formula & space group & system & theory & remark & surface energy [J/m²] \\
\hline
Ti2TaIr & P4/mmm & (110) surface, 4.4 Å film & PET-OMAD-S (machine-learned potential) & - & 2.01 \\
orthorhombic Ta3Al & Cmcm & (001)-oriented surface, 4.7 Å film & EAM (force field) & - & 1.54 \\
PbRu2O6 & P-31m & (10-11) surface, 13.4 Å film & r2SCAN & - & 0.51 \\
Sc2Rh4ZnSn & R-3m & (10-10) surface, 3.8 Å film & r2SCAN+rVV10 & - & 2.14 \\
tetragonal CrMn2Ga & P4/mmm & (110)-oriented surface, 6.0 Å film & PBEsol & doubtful & 2.15 \\
ilmenite-type ZnSnO3 & R-3 & (0001)-oriented surface, 4.7 Å film & LDA & doubtful: it includes the strain energy of another functional's geometry & 0.59 \\
orthorhombic LaPt & Cmcm & (100)-oriented surface, 7.9 Å film & PET-OMat-S (machine-learned potential) & - & 0.87 \\
Sc2AsSe & R-3m & (11-20) surface, 5.7 Å film & HISS & doubtful: it includes the strain energy of another functional's geometry & 1.26 \\